DFT results

Compound  Space group  Case  Theory  Cell volume per atom [Å³ per atom]
Ge2BiSbTe5  Cm  -2.25% biaxial strain in the (001) plane  DFT-r2SCAN  31.7
aluminum vanadium nitride Al₃V₃N₈  P6̄  -  PET-OMat-S (machine-learned potential)  12.6